Calculated properties

DFT (PBE) gives YScGeSiO7 in P1 a formation energy of -2.9 eV per atom.
hybrid DFT (HSE06) predicts that the (11-20) surface of InGaSb2 in P3m1 (6.7 Å film) has an ionization energy of 5.3 eV.